Calculated properties

initial complex of TaH3(CH3O)2 with AlH3 on the gas-phase ligand-exchange pathway to TaH4(CH3O) + AlH2(CH3O), spin singlet
functional: ωB97X-D3(BJ)
Al–O distance (bond formed in the reaction): 4.14 Å
bond order (Mayer) of the Al–O bond formed on going from reactants to products: 0.00

the product complex of the gas-phase ligand exchange Ir(acac)(cod) + Al(CH3)3 → Ir(CH3)(cod) + Al(acac)(CH3)2, singlet; acac: acetylacetonate, cod: 1,5-cyclooctadiene
functional: ωB97X-D3(BJ)
Al–O distance (bond formed in the reaction): 1.85 Å
bond order (Mayer) of the Al–O bond formed on going from reactants to products: 1.38

the gas-phase protolysis Al(CH3)2Cl + H2O2 → Al(CH3)(OOH)Cl + CH4
functional: ωB97X-D3(BJ)
Al–O internuclear separation for the new bond in the first-listed product: 1.78 Å
Mayer bond order of the new Al-O bond in the first product: 1.36
charge on Al in the first product from Hirshfeld population analysis: 0.54 e
length of the new hydrogen–carbon bond in the second reaction product: 1.10 Å
H-C Mayer BO (bond formed, product 2): 1.00

gas-phase ligand exchange Cu(dmap)2 + Al(CH3)3 → Cu(dmap)(CH3) + Al(dmap)(CH3)2, dmap: 1-dimethylamino-2-propoxide
functional: ωB97X-D3(BJ)
length of the new aluminum–oxygen bond in the second reaction product: 1.76 Å
Al-O Mayer BO (bond formed, product 2): 1.43
Hirshfeld charge on Al in the second product: 0.46 e